Computed values

[r²SCAN] Hf2RhAl3 (space group R-3m), (01-12)-oriented surface, outermost layer a half-occupied layer of Hf, subsurface RhAl: E_vac − EF = 3.8 eV